We ran r2SCAN-D4//ωB97X-D3(BJ) on the gas-phase dissociative electron attachment e⁻ + MnCp(CO)(PF3) → Mn(CO)(PF3) + Cp⁻ (remark: not checked against measurements; a ground state's spin is unsure) and found that its thermochemical threshold energy at 0 K is 2.08 eV.
We ran ωB97M(2) with measured sublimation enthalpies and rev-vdW-DF2's formation energy of the solid on the reaction 5 MoCl5(g) + 37 SiHCl3(g) → Mo5Si3(s) + 34 SiCl4(g) + 37/2 H2(g) (remark: the same calculation in ωB97M-V missed its lab check) and found that its reaction enthalpy at 298 K is -25.17 eV.
We ran harmonic transition-state theory on optB88-vdW//rev-vdW-DF2 on the reaction Hf(NH3)CpCl3* → Hf(NH3)CpCl2* + Cl* on Hf/N-terminated HfN(100) (remark: the same calculation in rev-vdW-DF2 missed its lab check on barriers; an adsorbate's ring lies on the surface, and has nearly left its metal) and found that its log10 of the forward rate constant in s⁻¹ (200 °C) is 6.0, its log10 of the forward rate constant in s⁻¹ (300 °C) is 7.1 and its log10 of the forward rate constant in s⁻¹ (400 °C) is 7.8.
When a free-standing 0.42 nm thick (11-20) film of Pd2Al3 (space group P-3m1) (2 atomic layers, 300 K, current along [1-100]) is calculated with PBEsol on rescaled r2SCAN geometries (remark: not checked against measurements), the ballistic conductance per width is 5.65 G₀/nm, the ballistic conductance per cross-sectional area is 1.04 ×10¹⁵ S/m², the ratio to the bulk's ballistic conductance per area is 1.83 and the ratio to the bulk's conductivity (at the same constant relaxation time) is 1.16.
We ran r2SCAN molecular dynamics on one impact of a neutral 25 eV Ar atom on monolayer hexagonal BN (h-BN), freestanding (at normal incidence, trajectory 0.08 Å from an outermost N and 1.38 Å from an outermost B, 0 K substrate, depths referenced to the uppermost host atom, positive downward, negative above it) (remark: one trajectory, not a mean) and found that its distance from the projectile to its nearest atom (at 103 fs) is 2.95 Å.
We ran RPBE on one adsorbed Ti atom on a (110)-oriented Mo substrate compressed by 1.5% along both in-plane directions (remark: not checked against measurements) and found that its hopping diffusion barrier in the easiest direction is 0.325 eV.
We ran r²SCAN on an In atom (bonded to 6 O; 3.77 Å from the defect) at an O vacancy holding one H (charge +1; as H on metal; the missing O was bonded to 3 In and 1 Ga; nearest metals In at 2.0 Å, In at 2.4 Å, Ga at 2.5 Å, In at 2.6 Å and In at 2.8 Å) in amorphous In-Ga-O with In:Ga = 3:1 (remark: not checked against measurements; a learned potential made the glass; includes a lasting rearrangement of the glass; without the cell's charged background, about 0.2 eV higher per unit of positive charge; with the core hole its sign may differ) and found that its initial-state In 1s binding-energy shift (relative to its element's mean in the defect-free film) is 0.14 eV and its initial-state In 1s binding-energy shift (relative to the same atom without the defect) is -0.06 eV.
When a Ge vacancy near the GeO$_2$/Ge(001) interface (in Ge, 2.1 Å from interface 1, site coordinated by 4 Ge, E$_F$ at the Ge VBM, chemical potential referenced to Ge) is calculated with r²SCAN (remark: one site in one model; the defect moves or rebonds away from this site; includes a wider rearrangement of the stack; not converged with the cell's size; not checked against measurements), the formation energy (charge 0) is 1.40 eV, the formation energy (charge -1) is 1.41 eV and the formation energy (charge -2) is 1.62 eV.
When a Zn atom (bonded to 4 O; 2.27 Å from the defect) at an O vacancy holding two H (charge 0; as two H on metals; the missing O was bonded to 2 Ga and 1 Zn; nearest metals Ga at 1.8 Å, Ga at 1.9 Å, Zn at 2.4 Å, Zn at 2.6 Å and Ga at 3.4 Å) in amorphous Ga-Zn-O with Ga:Zn = 1:1 is calculated with r²SCAN (remark: not checked against measurements; a learned potential made the glass; includes a lasting rearrangement of the glass; with the core hole its sign may differ), the initial-state Zn 1s binding-energy shift (relative to its element's mean in the defect-free film) is 0.39 eV and the initial-state Zn 1s binding-energy shift (relative to the same atom without the defect) is -0.04 eV.
When a surface N atom (bonded to 2 H, O and Hf; donating an H bond to O; 0.1 Å above the adsorbate-free surface's top heavy atom) beside reacted XeF2 (split into Xe (with no bond to the surface) and 2 × F (on Hf)) on monoclinic HfO$_2$(001) after amination, with bridge-bonded NH$_2$ at 3.8 nm⁻² and bridge-bonded OH at 3.8 nm⁻² (0.95 nm⁻² coverage) is calculated with HSE06 ΔSCF on r2SCAN+rVV10 geometries (remark: its lab check passed, but had no case like this; the surface is metastable, as it has a lower form; other products may be lower; less sure, as electrons probably drifted into a level that the hole pulls down), the core-level N 1s binding energy (from the vacuum level of the adsorbate-free surface, calibrated to one measured line) is 406.28 eV.
When HCOO adsorbed on the Ir(111) surface with 1.9 preadsorbed Cp ligands per nm² (periodic surface cell of 1.61 square nanometres) is calculated with rev-vdW-DF2 (remark: this method missed its lab check on clean surfaces; the layer has a lower arrangement that the search missed; the clean surface's cell may differ in width), the change in adsorption energy from the clean surface (positive if weaker) is 0.04 eV.
We ran r²SCAN on an O atom (bonded to 2 Ga and 1 Zn; 2.52 Å from the defect) at an O vacancy (charge +2; the missing O was bonded to 2 In and 1 Zn; nearest metals In at 2.2 Å, In at 2.3 Å, Zn at 2.5 Å, Zn at 2.9 Å and Ga at 3.5 Å) in amorphous In-Ga-Zn oxide (In:Ga:Zn = 2:1:2) (remark: not checked against measurements; a learned potential made the glass; without the cell's charged background, about 0.2 eV higher per unit of positive charge; with the core hole its sign may differ) and found that its initial-state O 1s binding-energy shift (relative to its element's mean in the defect-free film) is 0.78 eV and its initial-state O 1s binding-energy shift (relative to the same atom without the defect) is 0.48 eV.
When an excess boron atom in a-Ta$_4$N$_5$ (averaged over the simulated samples) is calculated with r2SCAN on a learned potential's geometries (remark: a learned potential made the glass; too high, as those sites weren't relaxed in DFT), the median energy of its other sites above the most stable is 2.72 eV.
We ran ωB97M-V/C-PCM//B3LYP-D4 on the aqueous cleavage of the Ga-O bond of Ga(OH)2(H2O)-OZn(OH)(H2O)2 (a cluster model of an oxide of In, Ga, Zn or Sn, such as IGZO or ITO) by OH⁻ (3 further explicit waters, etchant at 1 mol/L, hydrolysis) (remark: this method missed its lab check; the change with temperature is unreliable; the metal has fewer neighbors than in many solids, so may react far more easily than its film; the metal may hold too few waters; ωB97M-V's barriers on metals are below measured ones; forms with a further bridge, which can be much lower, were left out) and found that its log10 of the Eyring rate per bond in s⁻¹ (80 °C, 1 mol/L of etchant) is 8.8.
When an O atom (of a hydroxyl; neighbours Ga at 1.98 Å (which has 5 O), In at 2.11 Å (4 O); H at 0.984 Å; 0.98 Å from the defect) at interstitial H (charge -1; as a hydroxyl; nearest metals Ga at 2.4 Å, In at 2.6 Å, Ga at 2.6 Å, Ga at 2.9 Å and In at 3.2 Å) in amorphous In-Ga-O with In:Ga = 1:5 is calculated with LAK ΔSCF on r2SCAN geometries (remark: a learned potential made the glass; metals trap two of the electrons, and in HSE06 such forms are almost never as stable as charge +1; includes a lasting rearrangement of the glass; without the cell's charged background, about 0.2 eV higher per unit of positive charge), the core-level O 1s binding-energy shift (relative to its element's mean in the defect-free film) is 0.23 eV.
When the reaction Co(EtCp)2* → Co(cyclo[C(CHCH3)CHCHCHCH])(EtCp)* + H* on Si-terminated CoSi2(111) precovered with 4.7 I per nm² (periodic surface cell of 1.49 square nanometres) is calculated with harmonic transition-state theory on r2SCAN+rVV10//rev-vdW-DF2 (remark: the same calculation in rev-vdW-DF2 missed its lab check on clean surfaces' barriers; includes a transfer of charge that depends on the cell, and is probably overstated; may be too fast, as any rise to the separated fragments isn't counted), the log10 of the forward rate constant in s⁻¹ (200 °C) is 2.4, the log10 of the forward rate constant in s⁻¹ (300 °C) is 4.3 and the log10 of the forward rate constant in s⁻¹ (400 °C) is 5.6.
When the Mg$_\text{Si}$–B$_\text{Si}$ pair in β-Si$_3$N$_4$ (space group P6$_3$/m) (charge -2, spin 1/2, about Cs symmetry, nucleus: N with 1 B at 1.56 Å, 1 Si at 1.74 Å and 1 Mg at 2.00 Å, with the most spin) is calculated with r2SCAN on HSE06 geometries, the quadrupole coupling eQVzz/h of ¹⁴N is 4.82 MHz and the net spin on the atom (in its Voronoi cell) is 0.762 electrons.
When the NH$_2$/ZrN(100) adsorption system with a bare substrate (0.73 intact molecules per nm²) is calculated with RPBE (remark: the same calculation in r2SCAN+rVV10 missed its lab check; the program warned about an electronic state), the adsorption energy (negative if bound) is -2.93 eV.
We ran r2SCAN+rVV10//rev-vdW-DF2 on the reaction Ti(N(CH3)2)3(Cp)* → Ti(cyclo[CCHCHCHCH])(N(CH3)2)3* + H* on Si-terminated C54-TiSi2(111) precovered with 7.7 CH3 per nm² (periodic surface cell of 1.82 square nanometres) (remark: the same calculation in rev-vdW-DF2 missed its lab check on clean surfaces' barriers; the surface itself rearranges; an adsorbed state may be short-lived; the barrier may be too high, as the path starts above the reactants' lowest state; the layer rearranges into a higher form than its reference, and a lower one may exist) and found that its activation barrier from the adsorbed reactant is 2.81 eV.
When Sc(Me-amd)Cp2 adsorbed on Al/Sc-terminated Al3Sc(111) precovered with 15.3 Al per nm² (2.03 nm² cell, Me-amd: N,N'-dimethylacetamidinate) is calculated with r2SCAN+rVV10//rev-vdW-DF2 (remark: the same calculation in rev-vdW-DF2 missed its lab check on clean surfaces; the surface itself rearranges; the layer rearranges into a higher form than its reference, and a lower one may exist; the clean surface was searched harder than the layer), the change in adsorption energy from the clean surface (positive if weaker) is 0.48 eV.
When the first intermediate in the aqueous cleavage of the Si-Si bond of SiH2F-SiH3 (a cluster model of silicon) by water (helped by H3PO4) (3 further explicit waters, etchant at 1 mol/L, associative path; at this point: adduct) is calculated with B3LYP-D4/C-PCM, the Si-Si distance (bond to the leaving group) is 2.452 Å, the Si-O distance (new bond) is 1.731 Å and the angle between the new bond and the bond to the leaving group is 95 degrees.
When a free-standing (010) film of 6 cation layers cut from polar orthorhombic (Pca21) Hf0.5Zr0.5O2 (polar axis c, Hf and Zr in alternate planes, 2×1 cell, bare, doped with 1 La for Hf and 1 interstitial H per 53 Å² cell, dopants in the outermost cation layer) is calculated with r2SCAN+rVV10 (remark: not checked against measurements), the mean effective coordination number of La is 4.8, the mean bond length of La is 2.370 Å, the mean Bader charge of La is 2.17 e, the shortest distance from La to H is 3.28 Å and the mean change in the bond vectors far from the dopants is 0.01 Å.
When InAs (F-43m) with Sc on 1.56% of the In sites (2.8×10²⁰ cm⁻³) (periodic array of neutral dopants, at the undoped r2SCAN+rVV10 lattice, no spin-orbit coupling) is calculated with r²SCAN (remark: not checked against measurements), the calculated band gap of the undoped host is 0.128 eV and the calculated gap between the doped cell's filled and empty bands (at the sampled k-points) is 0.210 eV.
When a Ga atom (neighbours O at 1.81, 1.82, 1.88 and 1.90 Å; nearest metal Zn at 2.78 Å; 4.67 Å from the defect) at an O vacancy holding one H (charge 0; as H on metal; the missing O was bonded to 2 Ga and 1 Zn; nearest metals Zn at 1.7 Å, Ga at 2.1 Å, Ga at 2.1 Å, Ga at 3.4 Å and Zn at 3.4 Å) in amorphous Ga-Zn-O with Ga:Zn = 1:2 is calculated with r²SCAN (remark: a learned potential made the glass; it may ionize in a larger cell; this form is never the stable one in HSE06), the net s spin on the atom (in its PAW sphere) is 0.002 electrons, the net p spin on the atom (in its PAW sphere) is 0.002 electrons and the net d spin on the atom (in its PAW sphere) is 0.001 electrons.